GaZr$_{4}$Se$_{8}$ in R$\bar{3}$m by r2SCAN+rVV10 -> rigidity modulus 28 GPa, Young's modulus 63 GPa
La$_{5}$Ni$_{2}$Cu$_{5}$ in Cmcm by r2SCAN -> rigidity modulus 13 GPa, Young's modulus 36 GPa
K$_{2}$HfF$_{6}$ in Fm$\bar{3}$m by r2SCAN -> rigidity modulus 7 GPa, Young's modulus 17 GPa
Cu16RuMo7O32 in P1 by r2SCAN -> rigidity modulus 20 GPa, Young's modulus 51 GPa